Calculated properties

| Crystal | System | Theory | Result |
|---|---|---|---|
| reconstructed clean m-HfO2(001) surface, subsequently with O exchanged for 2 Cl (2.8 per nm²) | recoil ejection of HfCl from the surface, kick along the outward normal to the group HfCl as a whole with ligands that it shared with its neighbours, which has 5 Hf-O, 1 Hf-Cl and 1 Cl-Hf bonds to the surface and whose Hf lies 3.62 Å below the highest atom, 1.06 nm² cell at 0 K, one trajectory after a recoil of 25.31 eV, the departing fragment being the kicked atoms with any ligands that hung on them, less any that have broken away | r2SCAN molecular dynamics | Δz(t = 97.28 fs) of the outgoing fragment 3.50 angstrom; Δz(t = 116.19 fs) of the outgoing fragment 4.01 angstrom; Δz(t = 136.16 fs) of the outgoing fragment 4.51 angstrom; Δz(t = 160.57 fs) of the outgoing fragment 5.05 angstrom; Δz(t = 185.43 fs) of the outgoing fragment 5.52 angstrom; Δz(t = 217.41 fs) of the outgoing fragment 6.04 angstrom |
| α-cristobalite SiO2(101) surface with 4.9 Cl atoms per nm² | recoil ejection of Si from the surface, kick along the outward normal to the Si atom, which has 4 Si-O bonds to the surface and lies 3.37 Å below the highest atom, 1.63 nm² cell at 0 K, one trajectory after a recoil of 28.59 eV, the departing fragment being the kicked atoms with any ligands that hung on them, less any that have broken away | r2SCAN molecular dynamics | Δz(t = 3.95 fs) of the outgoing fragment 0.54 angstrom; Δz(t = 8.39 fs) of the outgoing fragment 1.06 angstrom; Δz(t = 13.17 fs) of the outgoing fragment 1.58 angstrom; Δz(t = 17.52 fs) of the outgoing fragment 2.01 angstrom; Δz(t = 23.6 fs) of the outgoing fragment 2.52 angstrom; Δz(t = 31.13 fs) of the outgoing fragment 3.04 angstrom |